First-principles data

ordered Hf0.5Zr0.5O2 (space group Pc), Y_{Hf}–Mg_{Hf} complex, polar orthorhombic phase, Hf and Zr in alternate (001) planes, charge 0, spin 1/2, about C1 symmetry, nucleus: Zr with 7 O at 2.05 to 2.27 Å, 2.09 Å from the atom with the most spin / HSE06 (remark: a lower, rearranged state exists; the isotropic part is numerically unsure by about 3 MHz; the isotropic part lacks core polarization) / principal ⁹¹Zr hyperfine value (smallest in size): 13.2 MHz / principal ⁹¹Zr hyperfine value (middle in size): 13.9 MHz / principal ⁹¹Zr hyperfine value (largest in size): 14.9 MHz
baddeleyite (ZrO2), La_{Zr}–Cl_{O} complex, charge -1, spin 1/2, on the O site with 3 Zr at a mean 2.09 Å, about C1 symmetry, nucleus: Zr with 7 O at 2.06 to 2.30 Å, 3.09 Å from the atom with the most spin / HSE06 (remark: hardly checked against measurements for such a metal; much of the isotropic part may be the PAW potential's error; the isotropic part is numerically unsure by about 3 MHz; the orbital term is left out, and may be large; the isotropic part lacks core polarization) / principal ⁹¹Zr hyperfine value (smallest in size): 16.0 MHz / principal ⁹¹Zr hyperfine value (middle in size): 33.0 MHz / principal ⁹¹Zr hyperfine value (largest in size): 41.1 MHz
wurtzite AlN (space group P6_3mc), Zr_{Al}–Mg_{Al} complex, charge +1, spin 1/2, about Cs symmetry, nucleus: Zr with 5 N at 2.03 to 2.91 Å, part of the defect, 5.03 Å from the atom with the most spin / HSE06 (remark: the isotropic part is numerically unsure by about 3 MHz; rough, as it's sensitive to the k-mesh; the isotropic part lacks core polarization) / principal ⁹¹Zr hyperfine value (smallest in size): -3.72 MHz / principal ⁹¹Zr hyperfine value (middle in size): -3.85 MHz / principal ⁹¹Zr hyperfine value (largest in size): -6.11 MHz
monoclinic HfO2, Zr_{Hf}–F_{O} complex, charge 0, spin 1/2, on the O site with 3 Hf at a mean 2.08 Å, about C1 symmetry, nucleus: Zr with 6 O at 2.13 to 2.27 Å and 1 F at 2.22 Å, part of the defect and with the most spin / HSE06 (remark: hardly checked against measurements for such a metal; much of the isotropic part may be the PAW potential's error; the isotropic part is numerically unsure by about 3 MHz; the orbital term is left out, and may be large; the isotropic part lacks core polarization) / principal ⁹¹Zr hyperfine value (smallest in size): 74.3 MHz / principal ⁹¹Zr hyperfine value (middle in size): 112 MHz / principal ⁹¹Zr hyperfine value (largest in size): 138 MHz